formula, case, theory, remark, result
rutile TiO2, "(111) film at +2% biaxial strain, space group C2, the ideal rutile cell's axes a ≤ b", r²SCAN+rVV10, not checked against measurements; functionals give different space groups; undoped rutile TiO2 comes out much too soft, mean polar displacement of Ti along a 0.001 Å; mean polar displacement of Ti along b 0.001 Å; mean polar displacement of Ti along c 0.000 Å; ionic polarization from formal charges 0.2 μC/cm²
the aqueous cleavage of the Si-N bond of Si(NHSiH3)2(OH)-NHSiH3 (a cluster model of silicon nitride) by HF2⁻, "3 further explicit waters, etchant at 1 mol/L, associative path", DLPNO-CCSD(T)/CBS//B3LYP-D4 plus ωB97M-V/SMD solvation, this method missed its lab check; the change with temperature is unreliable; ωB97M-V's Si-N barriers are far below those from measured etch rates, "log10 of the Eyring rate per bond in s⁻¹ (80 °C, 1 mol/L of etchant) 2.2"
gas-phase reaction AlHI2 → AlHI + I, -, optB88-vdW//PBE0-D3(BJ), not checked against measurements, reaction enthalpy at 298 K 316.3 kJ/mol
"m-HfO₂ (111) slab in vacuum (P21/c, 5 cation layers)", "biaxial strain ε = +1.5%, bare surfaces", r²SCAN+rVV10, not checked against measurements, "in-plane stress along the cell's 7.37 Å edge (of the equally strained bulk crystal, positive if tensile) 6.01 GPa; in-plane stress perpendicular to the cell's 7.37 Å edge (of the equally strained bulk crystal, positive if tensile) 4.15 GPa; in-plane shear stress magnitude along the cell's 7.37 Å edge (of the equally strained bulk crystal) 0.72 GPa; surface stress along the cell's 7.37 Å edge (positive if tensile) 4.51 N/m; surface stress perpendicular to the cell's 7.37 Å edge (positive if tensile) 2.32 N/m; magnitude of the shear surface stress along the cell's 7.37 Å edge 1.13 N/m"
α-cristobalite SiO2(101) with 4.9 single silanols per nm², "reaction O-H* + NbF5 → O-NbF4* + HF (first ligand exchange), 1.63 nm² cell", r²SCAN+rVV10, -, H-F distance at the transition state (a bond that the reaction forms) 1.62 Å; Nb-O distance at the transition state (a bond that the reaction forms) 2.03 Å; O-H distance at the transition state (a bond that the reaction breaks) 1.01 Å; Nb-F distance at the transition state (a bond that the reaction breaks) 1.97 Å
SiI₃CH₂CHCH₂* ⟶ SiI₂CH₂CHCH₂* + I* at the Ni-terminated (100) facet of δ-phase Ni₂Si (lattice constants b < a < c), -, rev-vdW-DF2, not checked against measurements, reaction energy (each species adsorbed separately) -2.30 eV
the gas-phase reaction SiCl3(NiPr2) → SiCl3(NHiPr) + propene, -, transition-state theory on PBE0-D3(BJ), not checked against measurements, log10 of the high-pressure rate constant in s⁻¹ (200 °C) -16.4; log10 of the high-pressure rate constant in s⁻¹ (300 °C) -11.1; log10 of the high-pressure rate constant in s⁻¹ (400 °C) -7.4
the gas-phase dissociation HfF3(NMe2)⁺ → HfF2(NMe2)⁺ + F, -, ωB97M-V//ωB97X-D3(BJ), not checked against measurements; a structure keeps a stray imaginary mode, dissociation energy at 0 K 5.18 eV